DFT results

Compound, Symmetry, System, Theory, Remark, ΔE_f [eV per atom]
InAl₂P₂Sb, No. 156, -, HSE06, doubtful: it includes the strain energy of another functional's geometry, -0.37
MgGa₂Te₄, No. 166, "two-dimensional structure, 1 layer", rVV10, -, -0.38
NbWMo₂Si₂Ge₆, No. 44, -, revTPSS, doubtful: it includes the strain energy of another functional's geometry, -0.36
Cs2Rb4Au6SbAs3, Pm, -, PBEsol, -, -0.46